{"compound": "Ca2 O7 S1 Y4", "space_group": "R3m", "method": "PBEsol", "electron effective mass [m_0]": 0.72}
{"compound": "Ag2 Pd1 Pt5", "space_group": "Immm", "system": "[001] axis strained uniaxially by +1.6%", "method": "PBEsol", "remark": "without LO-TO splitting", "highest Γ-point phonon frequency [cm^-1]": 220}
{"compound": "Au1 Ba2 Cu1", "space_group": "R3m", "method": "PBEsol", "C13 [GPa]": 8.48, "C33 [GPa]": 21.87, "C44 [GPa]": 4.49, "unscreened plasma energy averaged over polarisation directions [eV]": 2.648, "Drude plasma frequency for light polarized in the basal plane [eV]": 2.726, "Drude plasma energy ħω_p along the c axis [eV]": 2.486}
{"compound": "C2 Zr1", "space_group": "P6/mmm", "method": "N12-SX", "calculated band gap [eV]": 0.0}
{"compound": "Ag2RhCu", "space_group": "P4mm", "method": "PBEsol", "Drude plasma frequency for light polarized in the basal plane [eV]": 5.679, "Drude plasma energy ħω_p along the c axis [eV]": 4.268, "ρ × λ (directional average) [10⁻¹⁶ Ω m²]": 8.487, "basal-plane resistivity scaling figure of merit (ρ_0λ) [10⁻¹⁶ Ω m²]": 7.013, "c-axis resistivity–mean free path product [10⁻¹⁶ Ω m²]": 14.65, "Voigt-Reuss-Hill Poisson ratio ν_VRH": 0.363}
{"compound": "Ge1 Mg2 N4 Sn1", "space_group": "I4̄", "method": "B3LYP", "B_0 [GPa]": 141}
{"compound": "Mn2 Ni1 Si1", "space_group": "P4/mmm", "method": "PBEsol", "Voigt-Reuss-Hill Poisson ratio ν_VRH": 0.298}
{"compound": "H6 Ir1 Pb1 Rb1", "space_group": "P3m1", "method": "PBEsol", "B_0 [GPa]": 19}